Crystal, Symmetry, Method, Inverse range of the screening [Å⁻¹]
Ti2RuIr2GeSi, "I212121, #24", a fit to the RPA's screening (on r²SCAN's bands), 1.48
orthorhombic perovskite ScAlO3, -, a fit to the RPA's screening (on r²SCAN's bands), 1.49
NbO(PO4), "P4/n, #85", a fit to the RPA's screening (on r²SCAN's bands), 1.38
LaBiGa2O6, "Cmc21, #36", a fit to the RPA's screening (on r²SCAN's bands), 1.41
GeSiSe4, "P21, #4", a fit to the RPA's screening (on r²SCAN's bands), 1.18
LiAcMo6Se6S2, P1, a fit to the RPA's screening (on r²SCAN's bands), 1.35
Li2C2, Immm, a fit to the RPA's screening (on r²SCAN's bands), 1.27
AlAs2O6, "P63, #173", a fit to the RPA's screening (on r²SCAN's bands), 1.38
CuHgZnBeAlTe5, "C2, #5", a fit to the RPA's screening (on r²SCAN's bands), 1.17
alacranite (As8S9), P2/c, a fit to the RPA's screening (on r²SCAN's bands), 1.21
Mg5Zn14AlO(OH)20F19, "P1, #1", a fit to the RPA's screening (on r²SCAN's bands), 1.43
Cd3I5, "P-3m1, #164", a fit to the RPA's screening (on r²SCAN's bands), 1.17
AgTiO2F, Ima2, a fit to the RPA's screening (on r²SCAN's bands), 1.45
pyrochlore Hg2Ta2O7, -, a fit to the RPA's screening (on r²SCAN's bands), 1.38
Li2Ca2Sn2Te5, "P-3m1, #164", a fit to the RPA's screening (on r²SCAN's bands), 1.14
Pt2ThO4, "I41/a, #88", a fit to the RPA's screening (on r²SCAN's bands), 1.45
olivine-type BeAl2O4, -, a fit to the RPA's screening (on r²SCAN's bands), 1.50
Rb2ZnSiH6, "P63mc, #186", a fit to the RPA's screening (on r²SCAN's bands), 1.11
MgCd4Te5, "I-4m2, #119", a fit to the RPA's screening (on r²SCAN's bands), 1.12
Rb3Sr2TaO6, "C2/m, #12", a fit to the RPA's screening (on r²SCAN's bands), 1.37
LiGaGe2N4, "I-4, #82", a fit to the RPA's screening (on r²SCAN's bands), 1.41
LiTlZnO3, "C2221, #20", a fit to the RPA's screening (on r²SCAN's bands), 1.28
BaLa2O4, "P1, #1", a fit to the RPA's screening (on r²SCAN's bands), 1.31
Sr5Ta4O15, "P-3m1, #164", a fit to the RPA's screening (on r²SCAN's bands), 1.41
Ca3YbLu2Nb2O12, "P1, #1", a fit to the RPA's screening (on r²SCAN's bands), 1.38
Li3Ta8Os3Ir5Sn5Ge3, "Pmm2, #25", a fit to the RPA's screening (on r²SCAN's bands), 1.41
Ca3Cd2As2Se2, "R-3m, #166", a fit to the RPA's screening (on r²SCAN's bands), 1.22
Rb3NbTeS3, "Pnma, #62", a fit to the RPA's screening (on r²SCAN's bands), 1.17
Cu3Be2B3Te8, "P-4, #81", a fit to the RPA's screening (on r²SCAN's bands), 1.25
KAgZrSeS2, "P21/m, #11", a fit to the RPA's screening (on r²SCAN's bands), 1.25
rocksaline MgWN2, -, a fit to the RPA's screening (on r²SCAN's bands), 1.50
Mg21Ti6O26, "Fm-3m, #225", a fit to the RPA's screening (on r²SCAN's bands), 1.43